DFT results

r2SCAN meta-GGA gives orthorhombic Zr3Rh2PdIn2Al (space group Amm2, No. 38) a bulk modulus of 138 GPa. r2SCAN+U gives cubic Sr2MnFeO6 (space group Fm-3m, No. 225) a bulk modulus of 149 GPa. r2SCAN meta-GGA predicts that tetragonal HfPd6Pt (space group P4/mmm, No. 123) has a bulk modulus of 197 GPa. r2SCAN meta-GGA predicts that trigonal Ba6Pd2Ag (space group P-31m, No. 162) has a bulk modulus of 17 GPa. r2SCAN meta-GGA predicts that rhombohedral BaGe(BO3)2 (space group R-3, No. 148) has a bulk modulus of 123 GPa. r2SCAN meta-GGA gives triclinic Y4Al4O11 (space group P1, No. 1) a bulk modulus of 186 GPa. r2SCAN meta-GGA gives hexagonal close-packed lanthanum metal a bulk modulus of 24 GPa. In the lab, La (dhcp, P63/mmc) shows a bulk modulus of 24.3 GPa. r2SCAN+U predicts that orthorhombic chromium orthophosphate (space group Pnma, No. 62) has a bulk modulus of 131 GPa. r2SCAN meta-GGA predicts that cubic BaPt2 (space group Fd-3m, No. 227) has a bulk modulus of 116 GPa. r2SCAN meta-GGA predicts that tetragonal Sr2Ga7Sn (space group P-4m2, No. 115) has a bulk modulus of 55 GPa. r2SCAN meta-GGA gives triclinic BaCuO2(O2) (space group P-1, No. 2) a bulk modulus of 49 GPa. r2SCAN meta-GGA predicts that hexagonal Hf4ZnC2Bi (space group P-6m2, No. 187) has a bulk modulus of 132 GPa. r2SCAN meta-GGA predicts that orthorhombic SrPd (space group Pnma, No. 62) has a bulk modulus of 44 GPa. r2SCAN meta-GGA gives tetragonal ZrNbGe2Sb2 (space group P4mm, No. 99) a bulk modulus of 117 GPa. r2SCAN meta-GGA predicts that Mg2Si2AsP3 (space group C2) has a bulk modulus of 76 GPa. r2SCAN meta-GGA gives orthorhombic SrMgGaAl2 (space group Imm2, No. 44) a bulk modulus of 53 GPa.